Relaxed structures from a DFT study of Mn substituting for Si at the coincidence interface of B20 CoSi(001) with O-terminated α-quartz SiO2(0001)

They can include metastable forms and reference structures, such as a clean host or a free molecule. Learned potentials proposed many of the starting structures, and made any amorphous part.

A periodic cell (Co81MnO84Si115, net moment 5 μB), relaxed in r2SCAN with the first 53 atoms held:
281
Lattice="8.7644 0 0 -4.3822 17.5288 0 0.4487 0.4788 22.386" pbc="T T T"
Si 4.961 2.106 0.055
Si 5.24 7.024 0.192
Co 1.742 8.999 0.379
Si 0.798 11.449 0.407
Si 0.875 2.585 0.453
Si -3.545 15.672 0.505
Si 0.904 15.664 0.513
Co 1.72 0.313 0.612
Co 6.08 4.742 0.554
Co 1.71 4.808 0.555
Si 0.775 6.864 0.585
Co 6.117 9.206 0.722
Co 1.696 13.531 0.729
Co 6.09 0.322 0.773
Co -2.66 13.545 0.801
Si -0.496 4.602 1.247
Si 8.269 0.207 1.279
Si -0.508 8.976 1.32
Si 3.877 13.313 1.329
Si 3.868 0.141 1.441
Co 3.057 2.437 1.383
Si 3.843 4.599 1.356
Co -1.408 6.84 1.446
Co 3.075 6.915 1.446
Si 3.875 9.056 1.356
Co -1.292 11.284 1.366
Si -0.504 13.457 1.439
Co 7.423 2.461 1.516
Co 2.893 11.208 1.535
Co -1.381 15.606 1.588
Co 3.031 15.618 1.562
Si 5.923 9.866 20.24
Si 1.779 1.91 20.289
Si 1.935 6.838 20.293
Si 1.665 12.05 20.29
Si -2.712 14.77 20.303
Si 1.408 17.558 20.334
Si 5.902 5.007 20.362
O 5.599 11.293 20.96
O 2.257 5.487 21.055
O 2.32 0.68 21.152
O 5.605 1.396 21.216
O 0.958 2.953 21.24
O -2.026 13.551 21.185
O 5.63 6.295 21.336
O 5.339 15.816 21.296
O 1.158 16.252 21.252
O 1.503 8 21.426
O 6.083 8.739 21.401
O 1.635 10.843 21.438
O 1.351 13.187 21.415
O 6.093 3.86 21.544
Si -2.283 12.115 22.076
Co 0.808 1.566 2.695
Co 5.188 1.592 2.728
Si 1.704 3.795 2.69
Si 6.04 3.77 2.689
Co 0.818 5.924 2.728
Co 5.179 5.913 2.707
Si 1.686 8.171 2.703
Si 6.035 8.159 2.737
Co 0.772 10.282 2.667
Co 5.176 10.331 2.786
Si -2.751 12.503 2.76
Si 1.659 12.562 2.797
Co 5.146 14.7 2.811
Si -2.73 16.947 2.796
Si 1.684 16.938 2.828
Co 0.785 14.706 2.861
Si -1.33 5.962 3.536
Si 3.05 5.974 3.546
Si -1.371 10.338 3.522
Si 3.04 1.582 3.556
Si 7.427 1.586 3.578
Co -0.418 3.717 3.627
Co 3.936 3.706 3.632
Co -0.431 8.114 3.629
Co 3.935 8.109 3.641
Si 3.033 10.345 3.581
Si 3.032 14.741 3.633
Co -0.452 12.468 3.69
Co 3.898 12.493 3.707
Si -1.36 14.749 3.658
Co -0.458 16.875 3.71
Co 3.93 16.877 3.709
Co 1.752 4.639 4.876
Co 6.128 4.627 4.858
Si 0.868 6.776 4.942
Si 5.243 6.768 4.941
Co 1.715 9.049 4.895
Co 6.092 9.021 4.905
Co -2.665 13.399 4.911
Co 1.737 0.279 4.958
Co 6.138 0.27 4.966
Si 0.875 2.406 4.954
Si 5.252 2.391 4.955
Si 0.841 11.164 4.979
Si 5.221 11.155 4.97
Co 1.722 13.427 4.973
Si -3.529 15.566 5.029
Si 0.836 15.581 5.068
Si -0.495 4.617 5.742
Si 8.243 0.217 5.848
Co 3.001 2.442 5.831
Co 7.39 2.493 5.82
Si 3.878 4.589 5.76
Co -1.379 6.821 5.779
Co 2.996 6.834 5.815
Si -0.536 8.973 5.756
Si 3.85 8.96 5.779
Co -1.41 11.218 5.818
Si -0.534 13.384 5.826
Si 3.861 13.362 5.83
Si 3.855 0.208 5.862
Co 2.936 11.236 5.858
Co -1.401 15.631 5.918
Co 2.957 15.62 5.893
Co 5.182 1.533 7.089
Co 0.774 1.558 7.096
Si 1.705 3.768 7.13
Co 0.833 5.912 7.094
Co 5.188 5.903 7.079
Si 6.053 8.129 7.115
Co 0.795 10.262 7.089
Co 5.151 10.261 7.089
Co 5.146 14.692 7.138
Si 6.07 3.735 7.208
Si 1.69 8.135 7.172
Si -2.741 12.536 7.16
Co 0.812 14.662 7.201
Si -2.741 16.907 7.317
Si 1.657 16.956 7.33
Si 1.665 12.483 7.448
Si -1.3 6.012 7.946
Co -0.576 12.493 7.941
Si 3.136 1.611 8.045
Si 7.377 1.588 7.964
Co 3.925 3.741 7.97
Co -0.401 3.788 7.95
Si 3.041 5.961 7.952
Co -0.448 8.118 7.963
Si 3.004 10.31 7.968
Si -1.292 10.377 7.999
Co 3.941 12.443 7.988
Si -1.433 14.701 7.986
Si 3.029 14.685 7.959
Co 3.894 8.084 8.068
Co 3.874 16.957 8.122
Co -0.481 16.807 8.23
Co 6.186 4.73 9.233
Co 6.129 9.044 9.186
Co 1.702 0.465 9.29
Co 1.714 4.655 9.294
Co -2.713 13.317 9.322
Si 5.314 6.823 9.352
Co 1.735 8.985 9.381
Si 5.229 11.099 9.442
Si 0.754 2.48 9.528
Si 0.828 6.838 9.466
Co 1.679 15.887 9.468
Co 5.855 0.654 9.596
Co 0.659 11.283 9.57
Co 2.17 13.408 9.613
Co -0.109 14.144 9.742
Co 4.162 15.209 9.846
Co 7.255 2.697 9.879
Si 4.059 4.737 9.935
Si -0.51 9.15 10.036
Co 2.986 11.125 10.025
Si 8.182 0.404 10.233
Co 3.046 2.517 10.236
Si -0.488 4.759 10.213
Co 2.979 6.711 10.242
Co -1.314 7.008 10.152
Si 4.009 9.059 10.169
Mn -2.226 15.67 10.324
Si -0.626 17.714 10.387
Si -1.213 12.212 10.467
Si 4.204 12.976 10.624
Si 1.727 14.692 11.347
Si 5.794 2.096 11.384
Si 1.919 5.13 11.443
Si 1.669 10.075 11.468
O 4.035 8.074 11.585
O -1.105 16.845 11.85
O 0.233 4.97 11.928
O 4.007 17.71 11.87
O 4.328 2.752 11.952
O 7.129 6.801 12.027
O -1.422 11.969 12.09
O 0.28 14.724 12.168
O 0.203 9.956 12.267
O 4.404 12.829 12.26
O 2.734 14.828 12.624
O 6.542 1.83 12.829
O 2.577 4.508 12.797
O 2.547 9.738 12.832
Si -0.667 6.002 12.97
Si -0.401 15.929 13.03
Si 3.659 8.608 13.099
Si -0.556 11.095 13.143
Si 7.917 1.018 13.175
Si 3.699 3.46 13.304
Si 3.723 13.782 13.365
O 0.344 2.003 13.67
O 0.497 6.865 13.684
O 4.938 9.265 13.796
O 0.636 16.85 13.842
O 0.501 12.054 13.895
O 7.391 5.027 14.048
O 3.056 7.418 14.012
O 4.838 4.255 14.083
O 4.827 14.696 14.059
O -1.416 15.224 14.055
O 2.951 2.33 14.171
O -1.446 10.312 14.207
O 2.956 12.873 14.445
O 3.151 17.538 14.376
Si 1.487 2.039 14.822
Si 1.661 7.078 14.778
Si 6.064 9.595 14.894
Si 6.161 4.542 14.969
Si -2.618 14.629 14.958
Si 1.738 17.092 15.017
Si 1.603 12.258 15.059
O 1.534 0.586 15.504
O -2.369 13.112 15.476
O 1.855 5.734 15.634
O 6.544 8.215 15.58
O 6.561 3.176 15.72
O 1.239 8.3 15.738
O 1.967 10.845 15.737
O 2.012 15.705 15.784
O 1.174 3.19 15.903
O 5.584 0.723 16.014
O 5.802 5.702 16.032
O 5.509 10.636 16.001
O 1.023 13.288 16.168
O -2.879 15.553 16.241
Si 1.489 9.605 16.644
Si 5.878 12.083 16.629
Si 1.457 4.574 16.685
Si 6.077 7.145 16.698
Si -2.984 17.083 16.734
Si 5.986 2.097 16.785
Si 1.459 14.672 16.895
O 4.696 7.666 17.348
O 4.52 12.616 17.318
O 0.104 10 17.373
O 4.683 2.713 17.505
O 0.097 4.953 17.473
O 4.367 17.249 17.5
O 0.159 15.332 17.571
O 2.707 4.443 17.691
O 2.638 9.309 17.729
O -1.697 11.925 17.721
O -1.7 17.309 17.678
O 7.165 1.823 17.846
O 7.245 7.022 17.806
O 2.631 14.367 17.968
Si 3.813 8.467 18.432
Si -0.631 10.949 18.447
Si 3.784 3.586 18.531
Si 3.781 13.379 18.534
Si -0.671 16.375 18.494
Si 8.164 0.784 18.584
Si -0.532 5.977 18.558
O 0.687 1.552 19.14
O 0.351 17.447 19.13
O 4.744 9.53 19.218
O 0.462 11.849 19.233
O 4.759 4.63 19.318
O 0.665 6.774 19.268
O 4.908 14.195 19.33
O 3.202 7.418 19.472
O -1.422 9.994 19.485
O 3.046 12.289 19.5
O -1.501 15.447 19.509
O 3.043 2.632 19.569
O 7.324 5.162 19.626
O 2.915 17.561 19.725

A periodic cell (Co81MnO84Si115, net moment 9.4 μB), relaxed in r2SCAN with the first 53 atoms held:
281
Lattice="8.7644 0 0 -4.3822 17.5288 0 0.4487 0.4788 22.386" pbc="T T T"
Si 4.961 2.106 0.055
Si 5.24 7.024 0.192
Co 1.742 8.999 0.379
Si 0.798 11.449 0.407
Si 0.875 2.585 0.453
Si -3.545 15.672 0.505
Si 0.904 15.664 0.513
Co 1.72 0.313 0.612
Co 6.08 4.742 0.554
Co 1.71 4.808 0.555
Si 0.775 6.864 0.585
Co 6.117 9.206 0.722
Co 1.696 13.531 0.729
Co 6.09 0.322 0.773
Co -2.66 13.545 0.801
Si -0.496 4.602 1.247
Si 8.269 0.207 1.279
Si -0.508 8.976 1.32
Si 3.877 13.313 1.329
Si 3.868 0.141 1.441
Co 3.057 2.437 1.383
Si 3.843 4.599 1.356
Co -1.408 6.84 1.446
Co 3.075 6.915 1.446
Si 3.875 9.056 1.356
Co -1.292 11.284 1.366
Si -0.504 13.457 1.439
Co 7.423 2.461 1.516
Co 2.893 11.208 1.535
Co -1.381 15.606 1.588
Co 3.031 15.618 1.562
Si 5.923 9.866 20.24
Si 1.779 1.91 20.289
Si 1.935 6.838 20.293
Si 1.665 12.05 20.29
Si -2.712 14.77 20.303
Si 1.408 17.558 20.334
Si 5.902 5.007 20.362
O 5.599 11.293 20.96
O 2.257 5.487 21.055
O 2.32 0.68 21.152
O 5.605 1.396 21.216
O 0.958 2.953 21.24
O -2.026 13.551 21.185
O 5.63 6.295 21.336
O 5.339 15.816 21.296
O 1.158 16.252 21.252
O 1.503 8 21.426
O 6.083 8.739 21.401
O 1.635 10.843 21.438
O 1.351 13.187 21.415
O 6.093 3.86 21.544
Si -2.283 12.115 22.076
Co 0.828 1.574 2.683
Co 5.195 1.59 2.729
Si 1.707 3.8 2.688
Si 6.049 3.773 2.696
Co 0.818 5.935 2.724
Co 5.178 5.911 2.701
Si 1.684 8.182 2.7
Si 6.033 8.156 2.743
Co 0.75 10.274 2.706
Co 5.188 10.338 2.793
Si -2.741 12.511 2.777
Si 1.654 12.55 2.804
Co 0.796 14.715 2.849
Co 5.148 14.693 2.799
Si -2.725 16.947 2.784
Si 1.696 16.94 2.823
Si 3.048 1.596 3.549
Si -1.332 5.949 3.535
Si 3.048 5.972 3.549
Si -1.37 10.354 3.546
Si 7.451 1.583 3.572
Co -0.405 3.719 3.62
Co 3.94 3.71 3.624
Co -0.44 8.102 3.649
Co 3.929 8.099 3.638
Si 3.035 10.337 3.578
Si -1.356 14.729 3.643
Si 3.042 14.737 3.636
Co -0.458 12.477 3.678
Co 3.903 12.481 3.723
Co -0.451 16.869 3.707
Co 3.946 16.893 3.677
Co 1.77 0.286 4.938
Co 1.754 4.637 4.886
Co 6.124 4.63 4.867
Si 0.868 6.769 4.944
Si 5.237 6.758 4.935
Co 1.712 9.046 4.891
Co 6.102 9.011 4.906
Co -2.668 13.415 4.942
Co 6.147 0.28 4.95
Si 0.885 2.406 4.953
Si 5.263 2.398 4.953
Si 0.829 11.161 4.988
Si 5.244 11.169 4.995
Co 1.731 13.4 4.969
Si -3.527 15.57 4.999
Si 0.873 15.579 5.051
Si -0.503 4.598 5.744
Si 3.893 0.217 5.843
Si 8.256 0.205 5.839
Co 3.029 2.434 5.841
Co 7.395 2.457 5.816
Si 3.883 4.577 5.762
Co -1.389 6.823 5.774
Co 2.994 6.817 5.817
Si 3.853 8.947 5.774
Si -0.54 8.983 5.775
Si -0.523 13.347 5.823
Co 3.005 15.638 5.847
Co -1.394 11.219 5.871
Co 2.942 11.218 5.861
Si 3.854 13.384 5.884
Co -1.374 15.646 5.855
Co 0.789 1.543 7.088
Co 5.248 1.496 7.086
Si 1.706 3.738 7.144
Co 0.829 5.892 7.082
Co 5.194 5.889 7.074
Si 6.049 8.122 7.122
Co 0.815 10.238 7.098
Co 5.138 10.257 7.096
Co 5.248 14.757 7.107
Si 6.099 3.723 7.201
Si 1.683 8.113 7.161
Si -2.74 12.542 7.208
Co 0.725 14.689 7.154
Si -2.696 16.966 7.205
Si 1.712 16.895 7.346
Si 1.661 12.511 7.392
Si 7.459 5.976 7.938
Si -1.407 14.678 7.895
Si 7.414 1.524 7.979
Si 3.201 1.581 8.048
Co 3.954 3.719 7.968
Co -0.411 3.763 7.951
Si 3.037 5.932 7.95
Co -0.454 8.084 7.958
Si 2.988 10.266 7.964
Si -1.265 10.39 8.042
Co 3.913 12.37 7.99
Mn 2.995 14.623 8.027
Co 3.89 8.054 8.059
Co -0.519 12.57 8.095
Co -0.472 16.832 8.173
Co 3.947 16.914 8.201
Co 1.739 0.444 9.235
Co 6.164 4.711 9.242
Co 6.113 9.041 9.182
Co 1.709 4.625 9.296
Si 5.297 6.802 9.351
Co 1.72 8.916 9.381
Co -2.804 13.413 9.362
Si -2.985 15.749 9.45
Si 0.707 2.425 9.546
Si 0.811 6.791 9.461
Co 0.61 11.084 9.544
Si 5.208 11.107 9.472
Co 5.409 0.925 9.625
Co 1.616 16.106 9.554
Co 1.814 13.237 9.719
Co -0.263 14.565 9.825
Co 7.164 2.666 9.852
Si 4.034 4.717 9.943
Si -0.547 9.066 10.04
Co 2.928 11.035 10.028
Co -1.339 6.96 10.142
Co 3.05 2.492 10.21
Si -0.503 4.71 10.202
Co 2.965 6.684 10.239
Si 4 9.023 10.167
Co 3.758 15.093 10.153
Si 3.18 17.734 10.229
Si -1.072 12.416 10.432
Si -0.838 17.561 10.479
Si 4.025 12.888 10.623
Si 5.703 2.182 11.43
Si 1.888 5.117 11.444
Si 1.668 14.753 11.363
Si 1.599 10.027 11.479
O 4.019 8.045 11.588
O 3.793 17.717 11.781
O 0.2 4.942 11.917
O 4.264 2.832 12.002
O 7.095 6.768 12.017
O -1.325 12.097 12.037
O -1.164 17.044 12.033
O 0.173 14.872 12.096
O 0.158 9.969 12.309
O 4.29 12.76 12.257
O 2.598 14.75 12.717
O 2.522 4.56 12.837
O 2.504 9.698 12.823
O 6.487 1.893 12.852
Si -0.697 5.975 12.96
Si 7.847 1.025 13.136
Si 3.628 8.581 13.098
Si -0.574 11.163 13.128
Si -0.478 16.01 13.077
Si 3.638 3.516 13.359
Si 3.67 13.732 13.383
O 0.329 1.955 13.607
O 0.463 6.84 13.68
O 4.892 9.251 13.807
O 0.498 12.077 13.917
O 0.617 16.83 13.921
O 7.359 4.996 14.03
O 3.024 7.391 14.009
O 4.813 14.657 13.999
O 4.78 4.296 14.146
O -1.548 10.417 14.148
O -1.438 15.234 14.102
O 2.902 2.367 14.205
O 3.124 17.544 14.348
O 2.978 12.828 14.516
Si 1.43 2.025 14.805
Si 1.631 7.045 14.775
Si 6.032 9.625 14.877
Si 6.139 4.552 14.985
Si -2.665 14.623 14.95
Si 1.597 12.241 15.092
Si 1.746 17.078 15.051
O 1.5 0.576 15.491
O -2.399 13.114 15.483
O 1.832 5.694 15.619
O 6.56 8.258 15.564
O 6.539 3.184 15.73
O 1.931 10.808 15.737
O 1.216 8.258 15.753
O 2.057 15.696 15.818
O 1.079 3.17 15.888
O 5.835 5.735 16.037
O 5.477 10.637 16.011
O 5.618 0.709 16.062
O 1.03 13.275 16.203
O -2.975 15.544 16.227
Si 5.861 12.082 16.635
Si 1.42 4.542 16.675
Si 6.099 7.185 16.688
Si 1.469 9.57 16.651
Si -3.017 17.074 16.723
Si 5.988 2.103 16.806
Si 1.467 14.668 16.914
O 4.712 7.689 17.341
O 4.508 12.613 17.334
O 0.089 9.975 17.383
O 4.676 2.707 17.517
O 0.078 4.957 17.473
O 4.342 17.27 17.497
O 0.159 15.336 17.566
O 2.678 4.398 17.673
O 2.627 9.29 17.731
O -1.702 11.915 17.715
O -1.717 17.282 17.654
O 7.263 7.06 17.802
O 7.167 1.863 17.877
O 2.619 14.364 18.009
Si 3.815 8.466 18.431
Si -0.634 10.945 18.446
Si 3.775 3.584 18.534
Si -0.677 16.374 18.487
Si 8.158 0.801 18.59
Si -0.536 5.993 18.553
Si 3.777 13.375 18.55
O 0.694 1.553 19.138
O 0.341 17.447 19.133
O 4.737 9.532 19.223
O 0.466 11.844 19.228
O 4.751 4.634 19.318
O 0.666 6.776 19.27
O 4.908 14.193 19.336
O 3.207 7.408 19.468
O -1.421 9.997 19.492
O 3.053 12.278 19.516
O -1.502 15.446 19.507
O 3.047 2.635 19.584
O 7.315 5.179 19.619
O 2.914 17.567 19.727

A periodic cell (Co81MnO84Si115, net moment 10.3 μB), relaxed in r2SCAN with the first 53 atoms held:
281
Lattice="8.7644 0 0 -4.3822 17.5288 0 0.4487 0.4788 22.386" pbc="T T T"
Si 4.961 2.106 0.055
Si 5.24 7.024 0.192
Co 1.742 8.999 0.379
Si 0.798 11.449 0.407
Si 0.875 2.585 0.453
Si -3.545 15.672 0.505
Si 0.904 15.664 0.513
Co 1.72 0.313 0.612
Co 6.08 4.742 0.554
Co 1.71 4.808 0.555
Si 0.775 6.864 0.585
Co 6.117 9.206 0.722
Co 1.696 13.531 0.729
Co 6.09 0.322 0.773
Co -2.66 13.545 0.801
Si -0.496 4.602 1.247
Si 8.269 0.207 1.279
Si -0.508 8.976 1.32
Si 3.877 13.313 1.329
Si 3.868 0.141 1.441
Co 3.057 2.437 1.383
Si 3.843 4.599 1.356
Co -1.408 6.84 1.446
Co 3.075 6.915 1.446
Si 3.875 9.056 1.356
Co -1.292 11.284 1.366
Si -0.504 13.457 1.439
Co 7.423 2.461 1.516
Co 2.893 11.208 1.535
Co -1.381 15.606 1.588
Co 3.031 15.618 1.562
Si 5.923 9.866 20.24
Si 1.779 1.91 20.289
Si 1.935 6.838 20.293
Si 1.665 12.05 20.29
Si -2.712 14.77 20.303
Si 1.408 17.558 20.334
Si 5.902 5.007 20.362
O 5.599 11.293 20.96
O 2.257 5.487 21.055
O 2.32 0.68 21.152
O 5.605 1.396 21.216
O 0.958 2.953 21.24
O -2.026 13.551 21.185
O 5.63 6.295 21.336
O 5.339 15.816 21.296
O 1.158 16.252 21.252
O 1.503 8 21.426
O 6.083 8.739 21.401
O 1.635 10.843 21.438
O 1.351 13.187 21.415
O 6.093 3.86 21.544
Si -2.283 12.115 22.076
Co 0.826 1.563 2.69
Si 1.702 3.79 2.691
Si 6.043 3.766 2.694
Co 0.808 5.926 2.727
Co 5.184 5.918 2.693
Si 1.69 8.169 2.708
Si 6.035 8.163 2.745
Co 0.766 10.271 2.674
Co 5.187 1.569 2.764
Co 5.186 10.337 2.791
Si -2.747 12.507 2.772
Si 1.665 12.563 2.796
Co 5.152 14.7 2.8
Si -2.726 16.943 2.788
Si 1.687 16.93 2.813
Co 0.8 14.708 2.86
Si -1.334 5.946 3.536
Si 3.056 5.968 3.547
Si -1.372 10.348 3.543
Si 3.043 1.593 3.559
Si 7.451 1.579 3.569
Co -0.412 3.713 3.623
Co 3.938 3.718 3.618
Co -0.436 8.102 3.638
Co 3.932 8.1 3.641
Si 3.04 10.34 3.578
Si -1.352 14.732 3.647
Si 3.034 14.725 3.627
Co -0.448 12.46 3.674
Co 3.895 12.472 3.708
Co -0.435 16.885 3.715
Co 3.934 16.874 3.684
Co 1.746 0.279 4.944
Co 6.133 0.293 4.943
Co 1.747 4.635 4.873
Co 6.125 4.627 4.864
Si 0.865 6.768 4.949
Si 5.242 6.765 4.939
Co 1.718 9.046 4.886
Co 6.097 9.014 4.916
Co -2.658 13.398 4.936
Si 0.882 2.401 4.95
Si 5.249 2.413 4.956
Si 0.828 11.153 4.992
Si 5.249 11.165 4.987
Co 1.721 13.393 4.975
Si -3.532 15.554 5.006
Si 0.846 15.559 5.045
Si -0.499 4.599 5.743
Si 3.86 0.217 5.843
Si 8.254 0.194 5.819
Co 3.019 2.441 5.839
Co 7.389 2.447 5.839
Si 3.88 4.586 5.753
Co -1.388 6.814 5.781
Co 2.996 6.822 5.812
Si -0.543 8.981 5.768
Si 3.858 8.954 5.782
Si -0.531 13.36 5.828
Si 3.868 13.355 5.819
Co -1.393 11.228 5.878
Co 2.945 11.224 5.872
Co -1.384 15.627 5.862
Co 2.967 15.604 5.853
Co 0.774 1.536 7.088
Co 5.229 1.51 7.069
Si 1.702 3.74 7.137
Co 0.833 5.892 7.094
Co 5.196 5.891 7.073
Si 6.05 8.136 7.12
Co 0.809 10.227 7.095
Co 5.135 10.288 7.111
Co 5.153 14.696 7.132
Si 6.096 3.725 7.206
Si 1.687 8.109 7.165
Si -2.733 12.545 7.228
Co 0.781 14.666 7.173
Si -2.694 16.937 7.195
Si 1.692 16.944 7.311
Si 1.634 12.465 7.37
Co -0.409 3.753 7.943
Si 3.039 5.938 7.949
Si 7.463 5.985 7.939
Si 2.955 14.649 7.904
Si -1.427 14.704 7.909
Si 7.408 1.486 8.018
Si 3.193 1.598 8.037
Co 3.953 3.728 7.964
Co -0.458 8.09 7.957
Si 2.993 10.285 7.965
Co 3.893 12.479 8.013
Co 3.924 16.858 8.047
Co 3.896 8.066 8.06
Si -1.26 10.404 8.051
Co -0.541 12.603 8.1
Co -0.46 16.829 8.184
Co 1.739 0.431 9.208
Co 6.175 4.722 9.236
Co 6.114 9.058 9.184
Co 1.702 4.618 9.297
Si 5.305 6.814 9.347
Co 1.727 8.924 9.378
Co -2.788 13.439 9.386
Co 1.726 15.985 9.418
Si 0.702 2.409 9.539
Si 0.812 6.798 9.457
Co 0.623 11.106 9.52
Si 5.205 11.127 9.472
Co 5.428 0.888 9.575
Co 1.818 13.332 9.566
Si -2.973 15.797 9.562
Co -0.261 14.602 9.833
Co 7.147 2.677 9.864
Si 4.046 4.716 9.94
Co 3.798 14.945 9.883
Si -0.535 9.085 10.038
Co 2.928 11.063 10.016
Co -1.333 6.974 10.148
Co 3.068 2.493 10.205
Si -0.503 4.719 10.21
Co 2.968 6.687 10.231
Si 3.998 9.038 10.165
Mn 8.035 0.229 10.296
Si -1.048 12.446 10.432
Si -0.85 17.582 10.476
Si 4.028 12.867 10.676
Si 1.762 14.793 11.333
Si 1.895 5.114 11.439
Si 5.746 2.092 11.467
Si 1.639 10.04 11.478
O 4.024 8.051 11.581
O 0.21 4.94 11.917
O 4.287 2.777 11.994
O 7.116 6.771 12.024
O -1.287 12.125 12.037
O 0.219 14.943 11.996
O -1.134 17.086 12.037
O 3.964 17.667 12.103
O 0.178 9.991 12.275
O 4.304 12.759 12.298
O 2.552 4.543 12.81
O 2.512 9.688 12.836
O 2.556 14.69 12.755
O 6.496 1.875 12.907
Si -0.681 5.972 12.97
Si -0.439 16.021 13.049
Si 3.646 8.577 13.099
Si -0.545 11.174 13.122
Si 7.88 1.061 13.301
Si 3.666 3.498 13.341
Si 3.678 13.737 13.417
O 0.489 6.835 13.678
O 0.284 2.101 13.769
O 4.916 9.252 13.791
O 0.535 12.074 13.914
O 0.653 16.82 13.919
O 7.38 4.997 14.045
O 3.049 7.388 14.014
O 4.817 14.682 14.01
O -1.407 15.204 14.04
O 4.805 4.305 14.109
O -1.521 10.413 14.131
O 2.918 2.387 14.222
O 3.012 12.829 14.565
O 3.105 17.673 14.577
Si 1.653 7.043 14.777
Si 1.462 2.063 14.875
Si 6.052 9.63 14.865
Si -2.635 14.636 14.925
Si 6.146 4.545 14.982
Si 1.616 12.242 15.107
Si 1.703 17.108 15.12
O 1.538 0.585 15.498
O -2.387 13.124 15.469
O 1.853 5.691 15.619
O 6.564 8.261 15.562
O 6.511 3.167 15.729
O 1.23 8.256 15.752
O 1.938 10.807 15.751
O 2.024 15.714 15.86
O 1.18 3.158 16.022
O 5.84 5.733 16.033
O 5.494 10.649 15.989
O 5.475 0.711 16.116
O 1.025 13.272 16.209
O -2.913 15.559 16.206
Si 5.872 12.092 16.622
Si 1.444 4.582 16.721
Si 6.093 7.187 16.683
Si 1.47 9.566 16.657
Si -2.998 17.081 16.723
Si 5.942 2.102 16.816
Si 1.454 14.659 16.936
O 4.699 7.69 17.326
O 4.521 12.611 17.333
O 0.086 9.966 17.382
O 4.656 2.761 17.524
O 0.071 4.997 17.463
O 4.36 17.261 17.5
O 0.146 15.312 17.599
O 2.62 9.287 17.745
O -1.692 11.919 17.703
O -1.715 17.29 17.675
O 2.676 4.503 17.755
O 7.241 7.075 17.816
O 7.143 1.833 17.859
O 2.618 14.349 18.017
Si 3.814 8.461 18.431
Si -0.632 10.945 18.441
Si -0.678 16.376 18.5
Si 8.155 0.794 18.582
Si 3.761 3.619 18.556
Si -0.546 6.012 18.558
Si 3.782 13.365 18.552
O 0.681 1.558 19.145
O 0.342 17.452 19.136
O 4.742 9.525 19.221
O 0.471 11.841 19.223
O 4.743 4.654 19.337
O 0.659 6.789 19.277
O 4.911 14.189 19.336
O 3.211 7.405 19.473
O -1.422 10.003 19.492
O 3.059 12.268 19.519
O -1.501 15.456 19.527
O 3.041 2.641 19.584
O 7.315 5.181 19.619
O 2.913 17.562 19.725
